First-principles data

formula & method & work of separation [J m-2] & shortest film–substrate distance [angstrom] \\
\hline
P-43m Cu3NbSe4(110) on Pn-3m SiC2N4(110) & r2SCAN+rVV10 & 0.42 & 1.94 \\